Simulation summary

fluorinated monoclinic HfO2(-111), with 18.3 F per nm², after adding 6.1 HF per nm², one impact of a neutral 25 eV Ar atom, θ = 0° from the surface normal, impact parameter b = 1.12 Å (H, depth 2.2 Å) and 0.58 Å (O, depth 2.9 Å), T_slab = 0 K, depth = 0 at the topmost host atom, negative above; r2SCAN molecular dynamics (remark: one trajectory, not a mean); projectile depth at 307.7 fs: -1.22 Å
amorphous In-Ga-Zn oxide (In:Ga:Zn = 1:4:1), Ga atom (bonded to 5 O at 1.86 to 2.09 Å), defect-free, quenched sample 8; HSE06 on r2SCAN geometries (remark: such values missed their lab check; a learned potential made the glass); ⁷¹Ga quadrupolar coupling constant C_Q: 15.0 MHz
tungsten interstitial in amorphous HfO2, EF at midgap; HSE06 on r2SCAN geometries (remark: not checked against measurements; a learned potential made the glass); ground-state charge state: 5 e
Mo(110)/a-Al2O3/Mo(110) stack with 6.2 extra O atoms per nm², Mo atom (bonded to 1 C at 2.18 Å, 1 O at 2.47 Å and 6 Mo at 2.54 to 3.19 Å; bonded to the added C; in the electrode's outer plane) at interstitial C (in the electrode's outer plane) in a stack; LAK ΔSCF on r2SCAN geometries (remark: atoms' shifts narrowly missed their lab check; one small model of the interface; the stack has a lower, rebuilt form; includes a wider rearrangement of the stack); Fermi-level-referenced Mo 3d5/2 binding energy (calibrated with one measured line): 228.07 eV; Mo 3d CLS vs. the average BE in the defect-free electrode interior: -0.05 eV
clean TiN(100), reaction N2H4 → NHNH2* + H* (dissociative adsorption), A = 1.16 nm² per surface cell; r2SCAN+rVV10 (remark: its electronic state is in doubt); R(H-N) in the transition-state geometry, bond broken: 1.41 Å; lower bound on the size of the imaginary frequency along the reaction coordinate at the TS: 633 1/cm
SiH3Cl* → SiH2Cl* + H* elementary reaction on Si-terminated IrSi ((011) facet, axes b < a < c) with an F precoverage of 5.1 per nm², in-plane cell area 1.57 nm²; harmonic transition-state theory on r2SCAN+rVV10//rev-vdW-DF2 (remark: the same calculation in rev-vdW-DF2 missed its lab check on clean surfaces' barriers; it may split as it lands); log10(k1/s⁻¹), forward step, T = 200 °C: 11.7; log10(k1/s⁻¹), forward step, T = 300 °C: 11.7; log10(k1/s⁻¹), forward step, T = 400 °C: 11.8
GaAl7N8 [Cm], Sr on Al's site, an ordered alloy, on the 2a site with 4 N neighbours at a mean 1.90 Å, with the pure elements as reservoirs; HSE (remark: a lower state may be missing; not checked against measurements); defect formation energy with EF halfway between the VBM and CBM: 4.89 eV; most stable charge state with the Fermi level at midgap: -1 e; formation energy (charge +2, Fermi level at VBM): 5.42 eV; formation energy (charge +1, Fermi level at VBM): 5.48 eV; formation energy (charge 0, Fermi level at VBM): 6.18 eV; formation energy (charge -1, Fermi level at VBM): 7.51 eV
zirconium disilicide [Cmcm, no. 63], C49-type, c < a < b, shear on the (010) plane in the [001] direction, all other stresses relaxed; r²SCAN; relative volume change at 1.4% shear strain: 0.0 %; relative volume change at 3.5% shear strain: 0.2 %; relative volume change at 7% shear strain: 0.6 %; relative volume change at 10.5% shear strain: 1.3 %; relative volume change at 14% shear strain: 2.2 %; relative volume change at 15.8% shear strain: 2.7 %
the aqueous equilibrium [Rh(H2O)6]³⁺ + C2H4NO2⁻ ⇌ [Rh(C2H4NO2)(H2O)4]²⁺ + 2 H2O, ligand, in any protonation state: glycinate; LC-ωPBE-D3(BJ)/SMD//B3LYP-D4 with no outer waters (remark: the same calculation in ωB97M-V/SMD missed its lab check; the method's mean absolute error on like measurements is 10.4 log units); log K for binding at 25 °C: 32.9
β-Si3N4(0001) surface terminated with 6.0 NH2 and 6.0 NH per nm², gain peak (mostly the N-H stretch of weakly hydrogen-bonded NH2 bonded to Hf and Si) in the infrared difference spectrum (after less before, reacting groups only, field normal to the surface, 20 cm-1 line width) of the step N-H* + HfBr4 → N-HfBr3* + HBr, in-plane cell area of 1.5 nm²; r2SCAN+rVV10 (remark: not checked against measurements; the product may have lower forms); per-cell gain in infrared absorption intensity, given as that of one equally tall line: 41 km/mol
wurtzite aluminum nitride, substitutional Ru on the Al site, charge -1, spin 1, about C3v symmetry, nucleus: Ru with 4 N at 2.11 to 2.13 Å, part of the defect and with the most spin; DD-PBE0 on HSE06 geometries (remark: transition-metal guests' couplings missed their lab check; the ground state is unsure; the orbital term is left out, and may be large); isotropic HFCC of ¹⁰¹Ru: 55.3 MHz; dipolar hyperfine coupling T of ruthenium-101 (A∥ = a_iso + 2T): 29.8 MHz
bare Ru(0001), band of the skeletal bend at Co bonded to six C and three Ru (mixed with the skeletal bend at Ru bonded to C, O and 9 Ru; one mode per cell) at the reacting site after the step CoCp(CO)2 → Co(C5H5)(CO)* + CO*, 1.0 nm² cell; GGA-PBEsol (remark: not checked against measurements; the product may have lower forms); infrared intensity per cell for polarization perpendicular to the surface: 5.0 km/mol
Cl on O's site in amorphous In-Zn oxide (In:Zn = 1:1), at an O site originally bonded to In at 2.08 Å, In at 2.12 Å, In at 2.15 Å, Fermi level at the conduction band minimum, against ½Cl2 and ½O2; r²SCAN (remark: a learned potential made the glass; not checked against measurements; one site in one model; may include the glass's own relaxation; includes a lasting rearrangement of the glass); energy of formation for charge state +1: 0.68 eV
zinc-blende InP [F-43m], N on P's site next to a vacancy of P, charge +1; r²SCAN; Bader charge of one P atom 6.2 Å from the defect center: -0.82 e
MgO(100), initially unterminated, after 5.7 O/nm² were exchanged for 2 Cl each, surface area of 1.41 nm² per cell; r2SCAN+rVV10 (remark: a rebuilt layer, which a real surface needn't reach); vacuum level offset between the modified and unmodified surfaces (modified minus unmodified), referenced to the bulk-like region of the slab: 2.18 eV
a free-standing (110) film of 6 cation layers cut from rutile (P42/mnm) GeO2, 2×1 cell, bare, doped with 2 Al for Ge and 1 O vacancy per 36 Å² cell, dopants in the middle layers; r2SCAN+rVV10 (remark: not checked against measurements); mean effective co-ordination number of aluminum: 4.9; average length of the bonds formed by aluminum: 1.823 Å; mean net atomic charge of Al from Bader analysis: 2.51 e; minimum distance between aluminum atoms: 2.57 Å; minimum distance r_min from Al to the O vacancy site: 2.12 Å; mean bond-vector change far from the dopant atoms: 0.02 Å